Computed values

When a surface Si atom (bonded to 3 C, and to O of the adsorbate; 0.5 Å below the adsorbate-free surface's top heavy atom) beside adsorbed atomic O on hydrogen-terminated 4H-SiC(000-1) with a single C–H bond on every outermost C atom (coverage 1.02 per nm²) is calculated with r2SCAN+rVV10 (remark: at best metastable, as a reacted form is lower; a bond of the surface opens), the distance from Si to its nearest bonded C neighbour is 1.84 angstrom, the maximum Si–C bond length is 1.92 angstrom and the d(Si–O_ads) is 1.65 angstrom.